Calculated properties

bare Cu(100) vs. a-SiO₂ (4.1 OH/nm²), initial uptake of HfCl4 after the inhibitor (dimethylamino)trimethylsilane (100 Pa; a full layer wherever it stays), partial pressure of the precursor: 10 Pa by transition-state theory on rev-vdW-DF2//r2SCAN+rVV10 (no better than guessing on published processes) (remark: this method missed its lab check on sticking probabilities; first steps on ideal surfaces, not a film's selectivity; one patch of a glass that a learned potential made; the limits are for a further step that takes 1 s or no time; the slab has a lower form; this approach missed its lab check on selectivity; uptake on Cu(100) is rough; uptake on SiO2 may be too high) -> lower limit of log10 of the uptake rate on Cu(100) over that on SiO2 (150 °C) 9.9, lower limit of log10 of the uptake rate on Cu(100) over that on SiO2 (250 °C) 5.9, upper limit of log10 of the uptake rate on Cu(100) over that on SiO2 (150 °C) 16.5, upper limit of log10 of the uptake rate on Cu(100) over that on SiO2 (250 °C) 14.3